## (0 1 0) Cd4HgSe2Te3 surface (space group R3m, No. 160), t_film = 4.5 Å
SG4 results
electron affinity: 3.48 eV

## Ti2Pt3Pd3 (space group P63/mmc, No. 194), neutral Pt on the Pd site, 48-atom supercell
r²SCAN+D3(BJ) results
density of states within about 0.4 eV of the Fermi energy: 0.358 states/eV per atom